r2SCAN+DMFT at 600 K with no U on the anions, paramagnetic, at long wavelengths run on MgCr2O(PO4)2 [Pnma] finished: zero-frequency electronic refractive index n(0) within DMFT = 1.84
r²SCAN run on Cs2WOF6 [Cm], (110) surface (remark: perhaps lowered by a distortion) finished: surface energy σ = 0.1 J/m2
r²SCAN run on Ca4Ti3O10 [Pbca], window: 50 100 finished: frequency of the strongest IR mode between 50 and 100 cm⁻¹ = 55 cm⁻¹, maximum IR mode intensity (50–100 cm⁻¹) = 2657 km/mol per formula unit, total IR intensity per unit volume between 50 and 100 cm⁻¹ = 23.54 km/mol per Å³, relative contribution of the most intense infrared peak in the range 50–100 cm⁻¹ to the total intensity of the whole spectrum = 9 %, maximum zone-center phonon frequency without the nonanalytic correction = 808 cm⁻¹
r²SCAN run on Co4Cr2O9 [P-3c1] finished: volume = 9 Å³ per atom
HSE run on Ba2ZnTeO6 [Fm-3m] finished: E_f = -2.0 eV atom⁻¹
r2SCAN+rVV10, calibrated run on LiSb4Se4S4 [F-43m], element: Sb finished: IS (121Sb) = -5.14 mm/s
HSE run on Ba8PtHf7O24 [P-3m1] finished: calculated minimum direct band gap = 4.43 eV, calculated E_g^SOC = 4.36 eV
GGA-PBEsol run on Ta2OsAl3 [P63/mmc] finished: compression modulus = 202 GPa